First-principles data

Crystal & Space group & System & Method & Remark & Principal ¹¹B hyperfine coupling constant of smallest magnitude [MHz] & Intermediate-magnitude principal value of A(¹¹B) [MHz] & Largest-magnitude principal value of A(¹¹B) [MHz] & Core-polarization correction to the ¹¹B Fermi-contact hyperfine coupling [MHz] \\
\hline
h-BN & P63/mmc & B on N's site next to B on N's site, at the measured lattice, charge -1, spin 1/2, about Cs symmetry, nucleus: B with 2 N at 1.43 to 1.44 Å and 1 B at 1.60 Å, 1.6 Å from the atom with the most spin, mean of 2 alike & HSE06 & in a test radical the isotropic part was over 25% off the all-electron value & 7.85 & 8.83 & 24.1 & -5.05 \\